Computed values

PBEsol+D3(BJ) run on Mg4SiGeO8 [P3m1, #156] (remark: doubtful: it includes the strain energy of another functional's geometry) finished: enthalpy of mixing ΔH_mix from the P-3m1 end members Mg2SiO4 and Mg2GeO4 = 1.360 meV atom⁻¹